DFT results

RPBE on r²SCAN geometries gives one impact of a neutral 8 eV He atom on bare (100) face of W (incident along the normal, on a line that passes 1.63 Å from W at the top and 1.06 Å from W 1.5 Å below the top, slab at 0 K, at the moment of the greatest force on the projectile) (remark: not checked against measurements; one trajectory, not a mean) a system potential energy measured from that of the unperturbed target and the free projectile of 7.25 eV.
r²SCAN on r²SCAN+rVV10 geometries gives a surface Si atom (bonded to 3 O, and to O of the adsorbate; 3.1 Å below the adsorbate-free surface's top heavy atom) beside reacted MeCHO (inserted into a surface Si-O bond) on dried amorphous SiO2, with strained, exposed Si and 1.4 free OH per nm² (coverage 0.69 per nm²) (remark: one small patch, and a learned potential made the glass; the surface is metastable, as it has a lower form; other products may be lower) a Bader atomic charge q(Si) in the electronic ground state of 3.23 e and a Bader charge on Si in the core-hole state, including the charge of the hole of 3.48 e.
DFT-r2SCAN predicts that a Zn atom (bonded to 4 O; 3.90 Å from the defect) at an O vacancy (charge +2; the missing O was bonded to 1 In and 3 Zn; nearest metals Zn at 2.0 Å, Zn at 2.2 Å, In at 2.4 Å, Zn at 2.7 Å and Zn at 3.3 Å) in amorphous indium-zinc oxide (1:2 In:Zn) (remark: such values missed their lab check; a learned potential made the glass; includes a lasting rearrangement of the glass) has a ⁶⁷Zn C_Q of -27.7 MHz and an electric-field-gradient (EFG) asymmetry η of 0.84.
ωB97X-V gives an intermediate of the gas-phase reaction WCl5 + Si(NH2)4 → W(NHSi(NH2)3)Cl4 + HCl (doublet, whose only reacting bonds are the old H-N and the new W-N; second reactant: a molecular model of an amino group; surface modeled: silicon nitride) a W–N bond length (additional bond between the reactants) of 2.21 Å, a Mayer bond order for the additional inter-reactant W-N bond of 0.64, a Cl–Si bond length (additional bond between the reactants) of 3.20 Å, a Mayer bond order for the additional inter-reactant Cl-Si bond of 0.16, a Cl–H bond length (additional bond between the reactants) of 2.28 Å and a Mayer bond order for the additional inter-reactant Cl-H bond of 0.15.